With r2SCAN-D4//ωB97X-D3(BJ), we obtain for the abstraction reaction ZnCl₂ + H → ZnCl + HCl in the gas phase a reaction enthalpy at 298 K of -4.6 kJ/mol.